Computed values

crystal & symmetry & case & method & remark & result \\
\hline
wurtzite gallium mononitride & - & Sn–Li defect pair (SnGa–LiGa), charge 0, C1 symmetry, local vibrational mode: the 4th highest of 5, in a phonon gap & DFT (r2SCAN) & its lab check passed, but had no case like this & ν_harm 403 cm^-1; harmonic frequency with ⁶Li replacing ⁷Li at the defect's Li site 411 cm^-1; harmonic vibrational frequency with one ¹⁴N atom 1.99 Å from the defect's Li replaced by ¹⁵N 400 cm^-1 \\
otherwise H-terminated Si(001)-2×1 & - & band of the Si-Si stretch of SiH3 bonded to Si (mixed with the motion of the slab's own bonds; one mode per cell) at the reacting site after the step Si2H6(g) → SiH3* + SiH3* (at neighbouring atoms of two dimers in one row (bare Si and bare Ge)), 2.4 nm² cell & DFT (PBEsol) & the product may have lower forms; less sure, as it couples to atoms that were held & ν̃_harm 453 cm^-1 \\
quartz (silicon(IV) oxide) & No. 154 & C–B defect pair (CSi–BSi), charge 0, C1 symmetry, local vibrational mode: the 5th highest of 6, in a phonon gap & DFT (r2SCAN) & its lab check passed, but had no case like this & ν_harm 937 cm^-1; mode wavenumber in the harmonic approximation (defect B as B-10 rather than B-11) 944 cm^-1 \\
monoclinic hafnium(IV) oxide & No. 14 & Si–N defect pair (SiHf–NO), charge -1, at a 4-fold site of O, C1 symmetry, local vibrational mode: the highest of 2, mainly a stretch of O-Si & RPBE at r²SCAN's lattice & its lab check passed, but had no case like this & ν_harm 836 cm^-1 \\
Ge(100)-2×1 saturated with one OH and one H per dimer (OH groups aligned on one side of the row) & - & band of the bend of OH bonded to Ge (the higher in wavenumber of 2 such; 2 modes per cell) at the reacting site after the step O-H* + SiMe3(NMe2) → O-SiMe3* + HNMe2, 1.3 nm² cell & r²SCAN+rVV10 & the product may have lower forms & intensity-weighted harmonic frequency ΣI_iω_i/ΣI_i 1004 cm^-1; harmonic vibrational frequency upon H-to-D isotopic substitution 740 cm^-1 \\
beta-trisilicon tetranitride & - & H–C defect pair (Hᵢ–C_Si), charge -1, Cs symmetry, local vibrational mode: the highest of 4 found about its light atoms, mainly a stretch of C-H & RPBE at r²SCAN's lattice & the defect has a further local mode, which wasn't calculated & ν_harm 2984 cm^-1 \\
gaseous CuCl2⁻ & - & singlet, anion of: copper dichloride & ωB97X-D3(BJ) & - & harmonic vibrational frequency of mode 1 of 4 (ascending order) 107 cm^-1; harmonic vibrational frequency of mode 2 of 4 (ascending order) 107 cm^-1; harmonic vibrational frequency of mode 3 of 4 (ascending order) 285 cm^-1; harmonic vibrational frequency of mode 4 of 4 (ascending order) 392 cm^-1 \\
beta-Ga2O3 & C2/m & C on O's site next to C on O's site, charge -2, at a 3-fold site of O, Ci but nearly C2h symmetry, local vibrational mode: the 2nd highest of 3, shared by the defect's C and C & HSE06 at r²SCAN's lattice & its lab check passed, but had no case like this; may lie within the host's longitudinal optical band & ν_harm 859 cm^-1 \\
gaseous SnFI2⁻ & - & singlet, anion of: fluorodiiodotin & ωB97X-D3(BJ) & - & harmonic vibrational frequency of mode 1 of 6 (ascending order) 50 cm^-1; harmonic vibrational frequency of mode 2 of 6 (ascending order) 112 cm^-1; harmonic vibrational frequency of mode 3 of 6 (ascending order) 120 cm^-1; harmonic vibrational frequency of mode 4 of 6 (ascending order) 174 cm^-1; harmonic vibrational frequency of mode 5 of 6 (ascending order) 183 cm^-1; harmonic vibrational frequency of mode 6 of 6 (ascending order) 518 cm^-1 \\
ZnO(101̄0) (wurtzite, hydroxylated, terminal OH 3.0/nm², bridging OH 3.0/nm², H₂O 3.0/nm²) & - & band of the Zn-O stretch of OH bonded to Zn (mixed with the torsion of OH bonded to Zn; 4 modes per cell), 1.3 nm² cell & DFT (PBEsol) & such values missed their lab check in r2SCAN+rVV10 & intensity-weighted harmonic frequency ΣI_iω_i/ΣI_i 466 cm^-1 \\
H-terminated 4H-SiC(0001) (one H per surface Si atom) & - & band of the bend of SiH bonded to three C (10 modes per cell) at the reacting site before the step Si-H* + HfCl4 → Si-HfCl3* + HCl, 1.0 nm² cell & r²SCAN+rVV10 & - & intensity-weighted harmonic frequency ΣI_iω_i/ΣI_i 782 cm^-1; harmonic vibrational frequency upon H-to-D isotopic substitution 580 cm^-1 \\
gaseous LuCl3⁻ & - & doublet, anion of: lutetium trichloride & ωB97X-D3(BJ) & - & harmonic vibrational frequency of mode 1 of 6 (ascending order) 66 cm^-1; harmonic vibrational frequency of mode 2 of 6 (ascending order) 70 cm^-1; harmonic vibrational frequency of mode 3 of 6 (ascending order) 76 cm^-1; harmonic vibrational frequency of mode 4 of 6 (ascending order) 299 cm^-1; harmonic vibrational frequency of mode 5 of 6 (ascending order) 304 cm^-1; harmonic vibrational frequency of mode 6 of 6 (ascending order) 305 cm^-1 \\
gaseous Ga(O)H⁺ & - & doublet, cation of: hydridooxogallium & ωB97X-D3(BJ) & - & harmonic vibrational frequency of mode 1 of 4 (ascending order) 467 cm^-1; harmonic vibrational frequency of mode 2 of 4 (ascending order) 486 cm^-1; harmonic vibrational frequency of mode 3 of 4 (ascending order) 770 cm^-1; harmonic vibrational frequency of mode 4 of 4 (ascending order) 2194 cm^-1 \\
gaseous ZrOCl2⁻ & - & doublet, anion of: dichlorooxozirconium & ωB97X-D3(BJ) & - & harmonic vibrational frequency of mode 1 of 6 (ascending order) 18 cm^-1; harmonic vibrational frequency of mode 2 of 6 (ascending order) 85 cm^-1; harmonic vibrational frequency of mode 3 of 6 (ascending order) 182 cm^-1; harmonic vibrational frequency of mode 4 of 6 (ascending order) 297 cm^-1; harmonic vibrational frequency of mode 5 of 6 (ascending order) 357 cm^-1; harmonic vibrational frequency of mode 6 of 6 (ascending order) 920 cm^-1 \\
gaseous CBr2I⁺ & - & singlet, cation of: dibromoiodomethyl radical & ωB97X-D3(BJ) & - & harmonic vibrational frequency of mode 1 of 6 (ascending order) 151 cm^-1; harmonic vibrational frequency of mode 2 of 6 (ascending order) 166 cm^-1; harmonic vibrational frequency of mode 3 of 6 (ascending order) 302 cm^-1; harmonic vibrational frequency of mode 4 of 6 (ascending order) 412 cm^-1; harmonic vibrational frequency of mode 5 of 6 (ascending order) 880 cm^-1; harmonic vibrational frequency of mode 6 of 6 (ascending order) 914 cm^-1 \\
AlN(0001) covered by 3/4 ML NH₂ + 1/4 ML NH₃ at Al atop sites & - & band of the rock of NH2 bonded to Al (the 3rd highest in wavenumber of 3 such; 2 modes per cell), 1.0 nm² cell & rev-vdW-DF2 & the slab has an unscreened polarization field & intensity-weighted harmonic frequency ΣI_iω_i/ΣI_i 717 cm^-1 \\
bixbyite In2O3 & Ia-3 & C on O's site next to N on O's site, charge +3, C1 symmetry, local vibrational mode: the highest of 7, shared by the defect's C and N & RPBE at r²SCAN's lattice & its lab check passed, but had no case like this & ν_harm 1491 cm^-1 \\
alpha-Al2O3 & R-3c & C on Al's site next to Mg on Al's site, charge 0, C1 symmetry, local vibrational mode: the 2nd highest of 3 & PBEsol at r²SCAN's lattice & its lab check passed, but had no case like this & ν_harm 1351 cm^-1 \\
gaseous GeCl2 & - & name: germanium dichloride & ωB97X-D3(BJ) & - & harmonic vibrational frequency of mode 1 of 3 (ascending order) 165 cm^-1; harmonic vibrational frequency of mode 2 of 3 (ascending order) 400 cm^-1; harmonic vibrational frequency of mode 3 of 3 (ascending order) 423 cm^-1 \\
rutile tin(IV) oxide & - & H interstitial (Hᵢ), charge +1, Cs symmetry, local vibrational mode: the 3rd highest of 3, a bend or wag of H across its bond to O & RPBE at r²SCAN's lattice & - & ν_harm 914 cm^-1 \\
HfSiO4 & I41/amd & N on O's site next to P on Si's site, charge -2, Cs symmetry, local vibrational mode: the 2nd highest of 3, in a phonon gap & RPBE at r²SCAN's lattice & its lab check passed, but had no case like this & ν_harm 772 cm^-1 \\
pristine Ru(0001) & - & band of the C-H stretch of CH3 bonded to N (the higher in wavenumber of 2 such; 2 modes per cell) at the reacting site before the step NMe2* + H* → HNMe2 (earlier: HNMe2 dissociates at a bond to H), 1.0 nm² cell & rev-vdW-DF2 & such values missed their lab check in r2SCAN+rVV10 & intensity-weighted harmonic frequency ΣI_iω_i/ΣI_i 2900 cm^-1 \\
gaseous CrS3⁺ & - & doublet, rearranged, cation of: chromium trisulfide & ωB97X-D3(BJ) & - & harmonic vibrational frequency of mode 1 of 6 (ascending order) 60 cm^-1; harmonic vibrational frequency of mode 2 of 6 (ascending order) 106 cm^-1; harmonic vibrational frequency of mode 3 of 6 (ascending order) 295 cm^-1; harmonic vibrational frequency of mode 4 of 6 (ascending order) 337 cm^-1; harmonic vibrational frequency of mode 5 of 6 (ascending order) 422 cm^-1; harmonic vibrational frequency of mode 6 of 6 (ascending order) 677 cm^-1 \\
monoclinic zirconium(IV) oxide & No. 14 & H interstitial (Hᵢ), charge +1, C1 symmetry, local vibrational mode: the highest of 2, mainly a stretch of O-H & PBEsol at r²SCAN's lattice & - & ν_harm 3282 cm^-1 \\